Calculated properties

amorphous In-Ga-Zn-O (In:Ga:Zn = 2:1:3), Zn atom (bonded to 4 O at 1.85 to 2.09 Å), quenched sample no. 5, free of defects / LAK on r²SCAN geometries (remark: such values missed their lab check; a learned potential made the glass) / C_Q(⁶⁷Zn): -31.9 MHz
amorphous In-Zn-O with In:Zn = 1:5, Zn atom (bonded to 4 O; 3.51 Å from the defect) at an O vacancy (charge +2; the missing O was bonded to 4 Zn; nearest metals Zn at 1.9 Å, Zn at 2.0 Å, Zn at 2.1 Å, Zn at 2.9 Å and Zn at 3.3 Å) / r2SCAN (remark: such values missed their lab check; a learned potential made the glass) / C_Q(⁶⁷Zn): 13.9 MHz / asymmetry parameter of the nuclear quadrupole interaction: 0.48